We ran harmonic transition-state theory on optB88-vdW//rev-vdW-DF2 on the reaction Ti(N(CH3)2)2Cl2* → Ti(N(CH3)2)2Cl* + Cl* on Si-terminated C54-TiSi2(111) precovered with 7.3 CH3 per nm² (slab area 1.36 × 10⁻¹⁴ cm² per cell) (remark: the same calculation in rev-vdW-DF2 missed its lab check on clean surfaces' barriers; the surface itself rearranges; the layer rearranges into a lower form than its reference; an adsorbed state may be short-lived; the layer has a lower arrangement that the search missed; counts from the reactant's rearranged layer; the top may be too high, as its layer is in a higher form than the reactant's; may include a further rebuilding of the surface; may be too fast, as any rise to the separated fragments isn't counted) and found that its log10 of the forward rate constant in s⁻¹ (200 °C) is -2.9, its log10 of the forward rate constant in s⁻¹ (300 °C) is -0.5 and its log10 of the forward rate constant in s⁻¹ (400 °C) is 1.3.